First-principles data

Task: estimate the r2SCAN+D3(BJ) result for P substituting for Sb (site 2 of 3) in BiSb3Se4Te2 in P1 (1 in 9).
Answer: lattice constant a 4.109 Å, lattice constant b 7.169 Å, lattice constant c 10.27 Å, mean distance from the doped site to its 3 nearest neighbours 2.339 Å and change in volume per atom -0.630 %

Task: estimate the r2SCAN+D3(BJ) result for a two-dimensional (2D) nanosheet of InGaSSe in Cm, monoclinic (3 ML) (remark: doubtful).
Answer: electron affinity 3.9 eV